VNi (#38)
functional: GGA-PBEsol
formation energy: -0.13 eV atom⁻¹

HfPdPb (#216)
functional: GGA-PBEsol
formation energy: -0.48 eV atom⁻¹

Y3Ru2Zn4 (#12)
functional: HSE
formation energy: -0.36 eV atom⁻¹

BaSrMnSbO6 (#216)
functional: DFT-LDA
remark: doubtful: it includes the strain energy of another functional's geometry
formation energy: -2.53 eV atom⁻¹

PdCo2PtIn2 (#156)
functional: HSE
formation energy: -0.39 eV atom⁻¹

Ba2GaSnAs (#11)
functional: GAM
formation energy: -0.49 eV atom⁻¹

Ba2SnWS6 (#31)
functional: AM05
remark: doubtful: it includes the strain energy of another functional's geometry
formation energy: -1.02 eV atom⁻¹

Nb4FeCu3 (P4/mmm)
functional: DFT-LDA
remark: doubtful: it includes the strain energy of another functional's geometry
formation energy: 0.07 eV atom⁻¹

SbB3N4 (#38)
functional: MS2
remark: doubtful: it includes the strain energy of another functional's geometry
formation energy: -0.29 eV atom⁻¹

Cd7S3Te4 (#160)
functional: r²SCAN
formation energy: -0.61 eV atom⁻¹

Fe5Pb (P-3m1)
functional: PET-OMat-S (machine-learned potential)
formation energy: 0.27 eV atom⁻¹

CsGa5S8 (C2/m)
functional: r²SCAN
formation energy: -0.86 eV atom⁻¹

Y3Tl (Pm-3m)
functional: DFT-LDA
formation energy: -0.29 eV atom⁻¹

Ag7In (#225)
functional: SCAN+rVV10
formation energy: -0.03 eV atom⁻¹

P2S2Te (#139)
functional: r2SCAN-L
formation energy: 0.48 eV atom⁻¹

TeSe (#1)
functional: HSE
remark: doubtful: it includes the strain energy of another functional's geometry
formation energy: 0.06 eV atom⁻¹

La9Rh2Sn3 (#164)
functional: r²SCAN
formation energy: -0.63 eV atom⁻¹

Ba2Si3O8 (C2/m)
functional: RPA@r2SCAN
formation energy: -2.99 eV atom⁻¹
observed: Ba2Si3O8 (P21/c): formation enthalpy = -965.4 kcal/mol (298 K)

YCoAlGa (#36)
functional: DFT-LDA
remark: doubtful: it includes the strain energy of another functional's geometry
formation energy: -0.60 eV atom⁻¹

W4IrPtNi2Al8 (Fmm2)
functional: GGA-PBEsol
formation energy: -0.33 eV atom⁻¹

Sr2ZrTaO6 (#225)
functional: GGA-PBEsol
formation energy: -3.15 eV atom⁻¹

La2Pt3Hg3 (#38)
functional: MS2
remark: doubtful: it includes the strain energy of another functional's geometry
formation energy: -0.65 eV atom⁻¹

RhPdIn2 (#123), P4/mmm ordering, 67% unlike pairs
functional: MACE-MPA-0 (machine-learned potential)
remark: doubtful: it relaxed to a cell whose proportions differ from the given one's by over 8%
formation energy: -0.46 eV atom⁻¹

MgPd2Si2 (#63)
functional: GGA-PBEsol
formation energy: -0.58 eV atom⁻¹